Simulation summary

| compound | space group | theory | result |
|---|---|---|---|
| FrNbS3 | Pnma | r2SCAN+rVV10 | convex hull distance ΔE_hull 0.0 meV atom⁻¹; ρ 4.58 g/cm^3; ΔE_f with SOC -1.309 eV/atom |
| WBr2Cl2 | C2/m | r2SCAN+U+rVV10 | convex hull distance ΔE_hull 22 meV atom⁻¹; ρ 5.12 g/cm^3 |